Simulation summary

formula	symmetry	system	theory	remark	displacement d_max of the most displaced host atom [Å]
ordered Cd₀.₇₅Zn₀.₂₅S	Amm2, #38	Znᵢ⁰ defect, supercell of 32 atoms	hybrid DFT (HSE06)	-	0.198
Sn3Ge2Si3	Pmm2	neutral Cu interstitial, 32-atom cell	DFT (r2SCAN)	-	0.046
La3Au3Zn8	P-1	neutral Au interstitial, 28-atom cell	DFT (r2SCAN)	-	1.785
AgSr₂Ge₂	C2/m, #12	Geᵢ⁰ defect, supercell of 30 atoms	DFT (PBEsol)	-	0.455
Al₅RhY	P4/mmm, #123	Heᵢ⁰ defect, supercell of 56 atoms	DFT (r2SCAN)	-	0.080
Sn2Pt2S3Se5	P3m1	neutral Sn interstitial, 48-atom cell	r2SCAN+rVV10	-	0.470
BiCa₄Te₂I	I4/mmm, #139	Liᵢ⁰ defect, supercell of 32 atoms	DFT (PBEsol)	-	0.277
Ge₇S₂Se₂Te₃	Cm, #8	Geᵢ⁰ defect, supercell of 56 atoms	DFT (PBEsol)	-	1.030
ordered TiCl₁.₅Br₁.₅	P-62m, #189	Clᵢ⁰ defect, supercell of 24 atoms	r2SCAN+D3(BJ)	-	1.694
SnCa₃	P6₃/m, #176	Caᵢ⁰ defect, supercell of 24 atoms	DFT (r2SCAN)	doubtful: the result may have an error that comes from the set-up or the analysis	2.573
PbScBa₂O₆	Fm-3m, #225	Hᵢ⁰ defect, supercell of 40 atoms	DFT (r2SCAN)	-	0.383
NiAu4Cu3Sn4	Pmmm	neutral Sn interstitial, 24-atom cell	DFT (r2SCAN)	doubtful: a label or description may not fit the structure that was computed	3.014
W2Mo2STe7	P1	neutral Mo interstitial, 24-atom cell	r2SCAN+rVV10	doubtful: the result may have an error that comes from the set-up or the analysis	2.002
Al₂Zn₄Ca	I4/mmm, #139	Nᵢ⁰ defect, supercell of 28 atoms	DFT (r2SCAN)	-	0.168
CuZr₄C₂	Cmcm, #63	Bᵢ⁰ defect, supercell of 28 atoms	DFT (r2SCAN)	-	0.411
TaCaGe	P4/nmm, #129	Cᵢ⁰ defect, supercell of 24 atoms	DFT (r2SCAN)	-	0.079